amorphous phase of In-Ga-Zn-O with 1:2:1 cation stoichiometry, Ga atom (bonded to 4 O at 1.81 to 1.88 Å) (the highest in coupling of 3 such), defect-free quenched configuration #6 by HSE06 on r2SCAN geometries (remark: such values missed their lab check; a learned potential made the glass) -> NQCC C_Q for Ga-71 21.6 MHz